DFT-r2SCAN gives a neutral oxygen-site vacancy (VO) in bismuth tantalate (BiTaO4) in P-1, no. 2 (2i, frac. coords. 0.49 0.11 0.18, μ_O at the O-rich limit) a defect formation energy without geometry optimisation of 4.72 eV and a net magnetic moment change Δμ of 0.0 Bohr magnetons.
DFT-r2SCAN gives a neutral oxygen-site vacancy (VO) in Rb2CdP2O7 in P21/c, no. 14 (Wyckoff position 4e at (0.24, 0.66, 0.18), O-rich limit) a defect formation energy without geometry optimisation of 5.55 eV and a net magnetic moment change Δμ of 0.0 Bohr magnetons.
DFT-r2SCAN predicts that a neutral oxygen-site vacancy (VO) in 2H-copper gallium oxide (under oxygen-rich conditions) has a defect formation energy without geometry optimisation of 5.33 eV and a net magnetic moment change Δμ of 0.0 Bohr magnetons.
DFT-r2SCAN predicts that a neutral gold-site vacancy (VAu) in CaAuIn in Pnma, no. 62 (under gold-rich conditions) has a defect formation energy without geometry optimisation of 1.85 eV.
DFT-r2SCAN gives a neutral hafnium-site vacancy (VHf) in HfCo2Si2 in I4/mmm, no. 139 (under hafnium-rich conditions) a defect formation energy without geometry optimisation of 4.15 eV and a net magnetic moment change Δμ of 0.0 Bohr magnetons.
DFT-r2SCAN gives a neutral oxygen-site vacancy (VO) in LT-zirconium molybdate (under O-rich growth conditions, 2a site at x = 0, y = 0.72, z = 0.79) a defect formation energy without geometry optimisation of 5.09 eV and a net magnetic moment change Δμ of 2 Bohr magnetons.
DFT-r2SCAN gives a neutral calcium-site vacancy (VCa) in CaAuGa in Pnma, no. 62 (under calcium-rich conditions) a defect formation energy without geometry optimisation of 2.96 eV.
r²SCAN+rVV10 gives a neutral antimony-site vacancy (VSb) in KAg2SbS4 in I-42m, no. 121 (under antimony-rich conditions) (remark: ends as S on Sb's site beside a vacancy of S) a defect formation energy without geometry optimisation of 6.06 eV and a net magnetic moment change Δμ of 1 Bohr magnetons.